the reaction Ru(dmbd)(CO)3* → Ru(dmbd)(CO)2* + CO* on Ru(0001) precovered with 7.5 H per nm², 1.59 nm² cell, dmbd: 2,3-dimethylbutadiene by harmonic transition-state theory on r2SCAN+rVV10//rev-vdW-DF2 (remark: the same calculation in rev-vdW-DF2 missed its lab check on clean surfaces' barriers; a ligand is bound by another atom than usual; may be too fast, as any rise to the separated fragments isn't counted) → log10 k_f(200 °C) in s⁻¹ 10.5, log10 k_f(300 °C) in s⁻¹ 11.1, log10 k_f(400 °C) in s⁻¹ 11.5